According to LDA, AlB3P2As2 [Cmm2] (remark: doubtful: it includes the strain energy of another functional's geometry) has a formation energy of -0.1 eV/atom.

According to r2SCAN, trigonal Al₃BP₃Sb [P3m1] has a formation energy of -0.2 eV/atom.

According to PBEsol, Ti3Zn2Ga [P-3m1] has a formation energy of -0.3 eV/atom.

According to r2SCAN+SOC, NaIr2 [Fd-3m] has a formation energy of 0.2 eV/atom.

According to PBEsol, monoclinic MgPb₄Se₅ [C2/m] has a formation energy of -0.7 eV/atom.

According to PET-OMat-S (machine-learned potential), cubic Mg₆Ga₂N [Fm3̄m] has a formation energy of -0.3 eV/atom.

According to revTPSS, hexagonal In₂CN₂O₂ [P6₃/mmc] (remark: doubtful: it includes the strain energy of another functional's geometry) has a formation energy of -0.7 eV/atom.

According to mBEEF, Na2SnGeCl6 [R3] has a formation energy of -1.4 eV/atom.

At the BEEF-vdW level, MgIn2TiO6 [R3] shows a formation energy of -2.3 eV/atom.

According to PBEsol, VRh [Pm-3m] has a formation energy of -0.2 eV/atom.

According to PBEsol, rhombohedral CrGeS₂ [R3̄m] (remark: not the ground state) has a formation energy of -0.4 eV/atom.

According to HSE06, MgNiO2 [I41/amd] (remark: not the ground state) has a formation energy of -2.1 eV/atom.